First-principles data

polar orthorhombic ZrO₂, Li substitutional on Zr, atoms exchanged with reservoirs of the pure elements by rev-vdW-DF2 with HSE06 band edges (remark: not checked against measurements) -> formation energy with Fermi level in mid gap 6.13 eV, most stable charge with Fermi level in mid gap -3 e
Ta₃N₅ [Cmcm, no. 63], Cr in an interstitial position, atoms exchanged with reservoirs of the pure elements by HSE06 (remark: a lower state may be missing; a hybrid suits this metal reservoir poorly; not checked against measurements) -> formation energy with Fermi level in mid gap -1.45 eV, most stable charge with Fermi level in mid gap 2 e, formation energy with Fermi level at valence band top (charge +3) -4.58 eV, formation energy with Fermi level at valence band top (charge +2) -3.72 eV, formation energy with Fermi level at valence band top (charge +1) -1.46 eV
rutile SnO2 [P42/mnm], Sr on Sn's site, with the pure elements as reservoirs by r2SCAN with HSE06 band edges + a polaron self-interaction correction (remark: not checked against measurements) -> formation energy with Fermi level in mid gap 3.27 eV, most stable charge with Fermi level in mid gap -1 e
wurtzite GaN [P63mc], Al on Ga's site, with the pure elements as reservoirs by r2SCAN with HSE06 band edges (remark: not checked against measurements) -> formation energy with Fermi level in mid gap -1.92 eV, most stable charge with Fermi level in mid gap 0.00 e
alpha-quartz GeO₂, As in an interstitial position, atoms exchanged with reservoirs of the pure elements by r2SCAN with HSE06 band edges (remark: a lower state may be missing; not checked against measurements) -> formation energy with Fermi level in mid gap 2.23 eV, most stable charge with Fermi level in mid gap 1 e
anatase (TiO₂), Ta substitutional on Ti, atoms exchanged with reservoirs of the pure elements by r2SCAN with HSE06 band edges (remark: not checked against measurements) -> formation energy with Fermi level in mid gap -0.96 eV, most stable charge with Fermi level in mid gap 1 e
zinc blende CdS, Co substitutional on Cd, atoms exchanged with reservoirs of the pure elements by rev-vdW-DF2 with HSE06 band edges (remark: not checked against measurements) -> formation energy with Fermi level in mid gap 1.31 eV, most stable charge with Fermi level in mid gap 0.00 e
InSb, B substitutional on Sb, atoms exchanged with reservoirs of the pure elements by r2SCAN+rVV10 with HSE06 band edges (remark: an unsure finite-size correction; not checked against measurements) -> formation energy with Fermi level in mid gap 2.97 eV, most stable charge with Fermi level in mid gap -2 e
zinc-blende ZnSe [F-43m], interstitial Ti, with the pure elements as reservoirs by HSE06 (remark: a lower state may be missing; a hybrid suits this metal reservoir poorly; not checked against measurements) -> formation energy with Fermi level in mid gap 0.71 eV, most stable charge with Fermi level in mid gap 2 e, formation energy with Fermi level at valence band top (charge +3) -1.85 eV, formation energy with Fermi level at valence band top (charge +2) -1.71 eV, formation energy with Fermi level at valence band top (charge +1) -0.13 eV
ordered Ga₀.₁₂₅Al₀.₈₇₅N [Cm, no. 8], Pt substitutional on Al, atomically ordered alloy, substitution at the 2a Wyckoff site, 4 neighbouring N atoms, average site–N distance 1.90 Å, atoms exchanged with the pure elements by HSE06 (remark: a hybrid suits this metal reservoir poorly; not checked against measurements) -> formation energy with Fermi level in mid gap 7.64 eV, most stable charge with Fermi level in mid gap 0.00 e, formation energy with Fermi level at valence band top (charge +2) 5.70 eV, formation energy with Fermi level at valence band top (charge +1) 6.18 eV, formation energy with Fermi level at valence band top (charge 0) 7.64 eV, formation energy with Fermi level at valence band top (charge -1) 10.40 eV
ZnInGaO₄ [R3m, no. 160], Ta substitutional on In, atoms exchanged with reservoirs of the pure elements by rev-vdW-DF2 with HSE06 band edges (remark: not checked against measurements) -> formation energy with Fermi level in mid gap -4.97 eV, most stable charge with Fermi level in mid gap 2 e
AlAs, Ni in an interstitial position, atoms exchanged with reservoirs of the pure elements by HSE06 (remark: a lower state may be missing; a hybrid suits this metal reservoir poorly; not checked against measurements) -> formation energy with Fermi level in mid gap 1.03 eV, most stable charge with Fermi level in mid gap 0.00 e, formation energy with Fermi level at valence band top (charge +1) 0.07 eV, formation energy with Fermi level at valence band top (charge 0) 1.03 eV
GeAsSe [Pnna, no. 52], Si substitutional on Se, atoms exchanged with reservoirs of the pure elements by HSE06 (remark: not checked against measurements) -> formation energy with Fermi level in mid gap 2.28 eV, most stable charge with Fermi level in mid gap 0.00 e, formation energy with Fermi level at valence band top (charge +2) 1.08 eV, formation energy with Fermi level at valence band top (charge 0) 2.28 eV, formation energy with Fermi level at valence band top (charge -2) 5.90 eV
α-SnO [P4/nmm], interstitial Mg, with the pure elements as reservoirs by rev-vdW-DF2 with HSE06 band edges (remark: an unsure finite-size correction; a lower state may be missing; not checked against measurements) -> formation energy with Fermi level in mid gap 1.13 eV, most stable charge with Fermi level in mid gap 2 e
YAG (Y3Al5O12) [Ia-3d], interstitial C, with the pure elements as reservoirs by r2SCAN with HSE06 band edges (remark: a lower state may be missing; not checked against measurements) -> formation energy with Fermi level in mid gap 6.14 eV, most stable charge with Fermi level in mid gap 2 e
HfO2 [Pca21], Sr on Hf's site, with the pure elements as reservoirs by r2SCAN with HSE06 band edges (remark: not checked against measurements) -> formation energy with Fermi level in mid gap 3.95 eV, most stable charge with Fermi level in mid gap -2 e
zircon (ZrSiO₄), Br substitutional on O, atoms exchanged with reservoirs of the pure elements by r2SCAN with HSE06 band edges (remark: not converged with the cell's size; not checked against measurements) -> formation energy with Fermi level in mid gap 6.54 eV, most stable charge with Fermi level in mid gap 1 e
ordered Hf₀.₅Zr₀.₅O₂ [P2₁, no. 4], As substitutional on Hf, atomically ordered alloy, each species in equilibrium with its pure elemental phase by r2SCAN with HSE06 band edges (remark: not checked against measurements) -> formation energy with Fermi level in mid gap 8.43 eV, most stable charge with Fermi level in mid gap -1 e
B-Ta₂O₅ [C2/c, no. 15], Cu substitutional on Ta, atoms exchanged with reservoirs of the pure elements by HSE06 (remark: a hybrid suits this metal reservoir poorly; not checked against measurements) -> formation energy with Fermi level in mid gap 9.95 eV, most stable charge with Fermi level in mid gap -3 e, formation energy with Fermi level at valence band top (charge +4) 8.36 eV, formation energy with Fermi level at valence band top (charge +3) 8.77 eV, formation energy with Fermi level at valence band top (charge +2) 9.28 eV, formation energy with Fermi level at valence band top (charge +1) 10.44 eV
α-AlF3 [R-3c], W on Al's site, with the pure elements as reservoirs by r2SCAN with HSE06 band edges (remark: not checked against measurements) -> formation energy with Fermi level in mid gap 6.89 eV, most stable charge with Fermi level in mid gap 1 e
WO₃ [P2₁/c, no. 14], H substitutional on O, 2-fold W-coordinated 4e site, d_avg = 1.91 Å, each μ fixed at its elemental-phase value by r2SCAN with HSE06 band edges (remark: a lower state may be missing; not checked against measurements) -> formation energy with Fermi level in mid gap 2.32 eV, most stable charge with Fermi level in mid gap 1 e
InP, Ti substitutional on In, atoms exchanged with reservoirs of the pure elements by r2SCAN+rVV10 with HSE06 band edges (remark: not checked against measurements) -> formation energy with Fermi level in mid gap -0.27 eV, most stable charge with Fermi level in mid gap 1 e
2H-MoSe₂, C substitutional on Mo, atoms exchanged with reservoirs of the pure elements by rev-vdW-DF2 with HSE06 band edges (remark: not checked against measurements) -> formation energy with Fermi level in mid gap 6.93 eV, most stable charge with Fermi level in mid gap -1 e
β-Ga2O3 [C2/m], interstitial Si, with the pure elements as reservoirs by rev-vdW-DF2 with HSE06 band edges (remark: a lower state may be missing; an unsure finite-size correction; not checked against measurements) -> formation energy with Fermi level in mid gap -2.15 eV, most stable charge with Fermi level in mid gap 4 e
rhombohedral BaTiO₃ [R3m, no. 160], Hf substitutional on Ti, atoms exchanged with reservoirs of the pure elements by r2SCAN with HSE06 band edges (remark: not checked against measurements) -> formation energy with Fermi level in mid gap -1.08 eV, most stable charge with Fermi level in mid gap 0.00 e
h-BN, Sb substitutional on B, atoms exchanged with reservoirs of the pure elements by r2SCAN+rVV10 with HSE06 band edges (remark: not converged with the cell's size; not checked against measurements) -> formation energy with Fermi level in mid gap 6.57 eV, most stable charge with Fermi level in mid gap 0.00 e
zinc blende AlP, Zr substitutional on Al, atoms exchanged with reservoirs of the pure elements by HSE06 (remark: a hybrid suits this metal reservoir poorly; not checked against measurements) -> formation energy with Fermi level in mid gap 0.58 eV, most stable charge with Fermi level in mid gap 1 e, formation energy with Fermi level at valence band top (charge +1) -0.56 eV, formation energy with Fermi level at valence band top (charge 0) 1.27 eV
alpha-Si3N4 [P31c], Ag on Si's site, on the 6c site with 4 N neighbours at a mean 1.74 Å, with the pure elements as reservoirs by r2SCAN with HSE06 band edges (remark: not converged with the cell's size; not checked against measurements) -> formation energy with Fermi level in mid gap 8.27 eV, most stable charge with Fermi level in mid gap -2 e
MgO, Ca substitutional on Mg, atoms exchanged with reservoirs of the pure elements by rev-vdW-DF2 with HSE06 band edges (remark: not checked against measurements) -> formation energy with Fermi level in mid gap 0.53 eV, most stable charge with Fermi level in mid gap 0.00 e
zinc-blende GaAs [F-43m], Ir on Ga's site, with the pure elements as reservoirs by rev-vdW-DF2 with HSE06 band edges (remark: not checked against measurements) -> formation energy with Fermi level in mid gap 2.18 eV, most stable charge with Fermi level in mid gap 0.00 e
cubic BAs [F4̄3m, no. 216], N substitutional on As, atoms exchanged with reservoirs of the pure elements by HSE06 (remark: not checked against measurements) -> formation energy with Fermi level in mid gap 1.79 eV, most stable charge with Fermi level in mid gap 0.00 e, formation energy with Fermi level at valence band top (charge 0) 1.79 eV, formation energy with Fermi level at valence band top (charge -1) 3.55 eV
As2Se3 [C2/m], Sn on As's site, on the 4i site with 6 Se neighbours at a mean 2.68 Å, with the pure elements as reservoirs by HSE06 (remark: not checked against measurements) -> formation energy with Fermi level in mid gap -0.63 eV, most stable charge with Fermi level in mid gap 1 e, formation energy with Fermi level at valence band top (charge +1) -1.14 eV, formation energy with Fermi level at valence band top (charge -1) 0.52 eV